Calculated properties

formula  system  theory  remark  segregation energy from substitutional solution in bulk rhodium (negative when the solute is bound) [eV]
Sn at the Σ5 (310)[001] symmetric tilt grain boundary in fcc Rh  substituting on the most open Rh site, one solute atom per 0.91 nm²  r2SCAN meta-GGA  this method missed its lab check  -0.52